Formula	Space group	System	Functional	Remark	Result	experimental value
CaCoNiGe2	I-4m2	Ir substituting for Co, 1 in 5	PBEsol	-	energy of substitution -0.4 eV	-
Mg₆In₂N(111) surface	Fm-3m, cubic	5.1 Å film	HSE06	-	calculated bandgap 0.0 eV	-
Ag₂ZnSiO₄	Pc, monoclinic	substitutional Ru impurity at the Ag site (Ru_Ag) (site 2 of 2), 25% Ru	r2SCANh	-	calculated maximum gap around the Fermi energy 1.714 eV; calculated energy separation between the highest filled and lowest empty states 1.714 eV; total magnetization of the cell 3 μ_B; maximum site-projected spin moment 2.561 μ_B	-
SrMgGe(001) surface	Pnma, orthorhombic	8.5 Å film	HSE06	-	valence band maximum below the vacuum level 2.5 eV	-
Sr₅InAl₈	R-3m, rhombohedral	substitutional Ca impurity at the Sr site (Ca_Sr) (18-fold site), 1 in 20	optB88-vdW	-	DOS near E_F (about ±0.4 eV) 0.457 states/eV per atom	-
GeSi₃C₃Sn(010) surface	Amm2, orthorhombic	13.8 Å film	PBEsol	-	specific surface energy 1.4 J/m2	-
NiGeO₃(0001) surface	R-3, rhombohedral	18.2 Å film	vdW-DF-cx	-	net spin moment 0.4 μB per atom	-
Sn₂TeSeO₁₀	C2, monoclinic	-	r2SCAN+rVV10	-	volume per atom 15 Å^3/atom	-
Cs₂BaI₄(001) surface	C2/m, monoclinic	9.3 Å film	r²SCAN	-	calculated lowest direct bandgap 3.897 eV	-
Hf₉Zr₆PSe₂₀Te₉	P31m, trigonal	-	SCAN+rVV10	-	DOS near E_F (about ±0.4 eV) 0.160 states/eV per atom	-
PdCo2NiGe2	P3m1	Fe substituting for Ni, 1 in 6	PBEsol	-	cell parameter a 3.999 Å; unit-cell edge length c 5.217 Å; average of the 11 shortest interatomic distances from the doping site 2.550 Å; volume change per atom 0.029 %	-
Ti₂NbC₂N(100) surface	I4mm, tetragonal	9.2 Å film	PBEsol	-	calculated bandgap 0.0 eV	-
B2 RhAl	-	substitutional Ti impurity at the Al site (Ti_Al), 1 in 16	SOGGA	-	DOS near E_F (about ±0.4 eV) 0.393 states/eV per atom	-
CsLuTe₂	P6₃/mmc, hexagonal	-	mBEEF	-	harmonic average of the effective mass of holes over crystal directions 0.445 m₀	-
L12 VRh₃(111) surface	-	4.3 Å film	r²SCAN	-	specific surface energy 2.4 J/m2	-
Ta₂Si(100) surface	Pnma, orthorhombic	6.7 Å film	HSE12s	-	calculated bandgap 0.0 eV	bulk Ta2Si (I4/mcm): band gap 0 eV (metallic, no gap)
AgCuSbS₄	Imma, orthorhombic	neutral Cu antisite on the Sb site (Cu_Sb), 28-atom cell	PBEsol	-	DOS near E_F (about ±0.4 eV) 0.526 states/eV per atom	-
Hf₅S₈Se₂	P3m1, trigonal	neutral S-site vacancy (V_S) (site 2 of 8), 45-atom cell, from the pure elements	rVV10	-	ΔE_f 4.1 eV	-
Ni₄Au₂CuAgPb₈	C2/m, monoclinic	-	SOGGA	-	calculated bandgap 0.0 eV	-
MgCd3HgSeTe4	P1	-	GLLB-SC	-	CBM effective mass 0.10 m₀	-
Ta3B2	P4/mbm	Sb substituting for Ta (12-fold site), 1 in 18	OFR2	-	DOS near E_F (about ±0.4 eV) 0.286 states/eV per atom	-
Ba₃Pt₄Zn₇	P-1, triclinic	neutral Zn interstitial (Znᵢ), 28-atom cell	BEEF-vdW	-	DOS near E_F (about ±0.4 eV) 0.442 states/eV per atom	-
BaHfAs₂O₈	P-3, trigonal	substitutional Bi impurity at the As site (Bi_As), 1 in 6	SG4	-	energy of substitution 3.4 eV	-
Mo₂AlC	R3m, rhombohedral	substitutional B impurity at the C site (B_C), 14.3% B	r²SCAN	-	DOS near E_F (about ±0.4 eV) 0.528 states/eV per atom	-
fluorite-type PtIn₂	-	substitutional Ta impurity at the Pt site (Ta_Pt), 1 in 8	LDA	-	DOS near E_F (about ±0.4 eV) 0.472 states/eV per atom	-
SrCd2Ge2	I4/mmm	(100) surface, 8.9 Å film	HSE06	-	DOS near E_F (about ±0.2 eV) 0.325 states/eV per atom	-
NbIr	-	(001) film, about 10 Å thick	rMS-RPBEl	-	DOS near E_F (about ±0.2 eV) 0.732 states/eV per atom	-
BaInAlTe₄	P4/nbm, tetragonal	-	HSE06	-	volume per atom 38 Å^3/atom	-
PbSnTe₂	Amm2, orthorhombic	free-standing 2D crystal, 2 layers	r2SCAN+rVV10	doubtful	E_vac − E_CBM 3.2 eV	-
ZrTa₅NiGe₂	Amm2, orthorhombic	-	PBEsol	-	DOS near E_F (about ±0.4 eV) 0.494 states/eV per atom; excess enthalpy over a mechanical mixture of P-62m Zr₆NiGe₂ and P-62m Ta₆NiGe₂ 35.88 meV atom⁻¹	-
LaFe₂	Fd-3m, cubic	-	HSE06	-	DOS near E_F (about ±0.4 eV) 0.644 states/eV per atom; near-E_F spin polarization -24.96 %; maximum site-projected spin moment 2.963 μ_B	-
Ta₂MnRu	P4/mmm, tetragonal	-	r²SCAN	-	DOS near E_F (about ±0.2 eV) 0.578 states/eV per atom; mean Fermi speed 3.623 10⁵ m/s; maximum site-projected spin moment 0.000 μ_B	-